* tetragonal Cs4KCuO2Se (P4/mmm): DFT (r2SCAN) volume 34 Å³ per atom
* tetragonal LaAuGa6 (P4/mmm), under 10 GPa: DFT (r2SCAN) volume 18 Å³ per atom
* Cd4SSeTe2 (P-42m): DFT (LDA) mean electron mass 0.04 electron masses
* monoclinic lutetium oxide (C2/m): DFT (r2SCAN) density 10.21 g/cm³, mean distance to the nearest neighbour 2.176 Å, lattice constant a 12.83 Å, lattice constant b 3.395 Å, lattice constant c 6.657 Å, β of the conventional cell 116.8 ° [measured: Lu2O3 (Ia-3): density = 9.4 g/cm³ (powder)]
* tetragonal CaTaNO2 (I4/mcm): DFT-PBEsol bulk modulus 196 GPa
* Ti6AgSb2 (P-62m): rMS-RPBEl density of states within about 0.2 eV of the Fermi level 0.825 states/eV per atom
* K4IBrCl2F4 (Amm2), -3% biaxial strain in the (001) plane: rev-vdW-DF2 calculated band gap 1.5 eV
* monoclinic Rb4HClBr2 (P2/m): PBEsol+D3(BJ) (remark: doubtful) mean electron mass 1.35 electron masses